DFT results

When orthorhombic AgAu<sub>2</sub>PSe<sub>4</sub> (I222) (at 1.5 GPa) is calculated with PET-OMat-S (machine-learned potential) (remark: without LO-TO splitting), the top optical phonon is 405 cm⁻¹.
We ran DFT-PBEsol on orthorhombic Sc<sub>2</sub>ZrO (scandium zirconium oxide) (Cmmm) and found that its bulk modulus is 103 GPa.
When tetragonal La-Cu-Au compound LaCuAu<sub>2</sub> (I4/mmm) is calculated with vdW-DF-C09, the lowest optical phonon at the zone centre (negative if imaginary) is 72.00 cm⁻¹.
We ran PET-OMat-S (machine-learned potential) on rhombohedral RhPdO<sub>2</sub> (rhodium palladium oxide) (R-3m) (-3% uniaxial strain along [11-20], other dimensions held) and found that its lowest optical phonon at the zone centre (negative if imaginary) is 133.3 cm⁻¹.
We ran DFT (r2SCAN) on tetragonal Zn<sub>2</sub>PSe<sub>4</sub> (I-42m) and found that its density of states within about 0.2 eV of the Fermi level is 0.429 states/eV per atom.
When rhombohedral K<sub>2</sub>TlAsCl<sub>6</sub> (R3) is calculated with DFT (LDA), the volume is 29.0 Å³ per atom.
We ran DFT-PBEsol on LaAuSi (P63/mmc) and found that its density of states within about 0.2 eV of the Fermi level is 0.548 states/eV per atom, its shear modulus (Hill average) is 44.71 GPa, its Young's modulus (Hill average) is 116.3 GPa, its elastic constant C11 is 187.6 GPa, its elastic constant C12 is 74.18 GPa and its elastic constant C13 is 70.59 GPa.
When monoclinic ordered Sc<sub>0.5</sub>Ga<sub>0.25</sub>Al<sub>0.25</sub>N (P2/m) (+1% uniaxial strain along [100]) is calculated with PET-OMat-S (machine-learned potential), the energy relative to the unstrained cell is 0.886 meV/atom and the uniaxial stress, positive in tension is 2.713 GPa.
When orthorhombic MgPb<sub>2</sub>Sn<sub>2</sub>Te<sub>5</sub> (magnesium lead tin telluride) (Imm2) is calculated with M06-SX, the calculated smallest direct gap is 1.005 eV.
We ran DFT (LDA) on MoGe (P4/nmm) and found that its volume is 14.6 Å³ per atom.
When monoclinic Ca-Ag-In compound Ca<sub>2</sub>Ag<sub>3</sub>In (Cm) is calculated with PET-OMat-S (machine-learned potential), the highest zone-centre vibration of the computed cell is 188.9 cm⁻¹.
When Hf2NbPt (Fm-3m) is calculated with hybrid DFT (HSE06) (remark: doubtful: it includes the strain energy of another functional's geometry), the energy of formation is -0.51 eV per atom.
When SrCa5Sb3At3 (Cm) (at 6 GPa) is calculated with rSCAN, the calculated smallest direct gap is 1.526 eV.
When tetragonal Mg<sub>2</sub>TeF<sub>2</sub> (I4/mmm) is calculated with hybrid DFT (HSE06), the calculated band gap is 0.00 eV.
We ran r2SCAN+SOC on tetragonal Ca-La-Ru compound Ca<sub>2</sub>La<sub>2</sub>Ru (P4/mmm) and found that its density of states within about 0.4 eV of the Fermi level is 0.906 states/eV per atom.
We ran DFT (r2SCAN) on cubic V-Mn-Al compound VMn<sub>2</sub>Al (Fm-3m) (remark: doubtful) and found that its net moment is 1.04 μB per atom. Measurements on it find a saturation moment per atom of 0.485 μB (L21, 5 K).